DFT results

1. amorphous Hf$_{18.18}$Si$_{18.18}$O$_{45.45}$N$_{18.18}$, hydrogen substituting for oxygen (HO), site-averaged, E$_{F}$ at the VBM, chemical potentials referenced to molecular H$_{2}$ and O$_{2}$: hybrid DFT (HSE06) (remark: this method failed its lab check in oxides; a learned potential made the glass) formation energy (charge +1) 2.35 eV, formation energy (charge 0) 5.95 eV, formation energy (charge -1) 8.55 eV
2. amorphous Si58Al24Zr18 oxynitride with 43% N: r2SCAN with HSE06's shift (remark: a learned potential made the glass) calculated Tauc gap 3.960 eV, refractive index at 633 nm 1.926